According to r2SCAN, an O vacancy with added 2 F near the interface of orthorhombic Hf0.5Zr0.5O2(100) on amorphous SiO2 (0.3 Å into the orthorhombic Hf0.5Zr0.5O2 from interface 1) (remark: one site in one model; the same calculation in HSE06 missed its lab check) has a position of the +1/0 level above the valence-band top of orthorhombic Hf<sub>0.5</sub>Zr<sub>0.5</sub>O<sub>2</sub> of 0.46 eV.